First-principles data

| formula | symmetry | case | functional | remark | result |
|---|---|---|---|---|---|
| Ca2Mn2SbAsH2 | P4mm | 1 + 1 superlattice | r2SCAN | not the ground state | density of states within about 0.4 eV of the Fermi energy 0.498 states/eV per atom; spin polarisation in the vicinity of the Fermi level 3.64 %; largest on-site spin moment 3.135 μB |
| CaHfSb2 | R-3m | - | r2SCAN | - | V/N 28.0 Å^3/atom |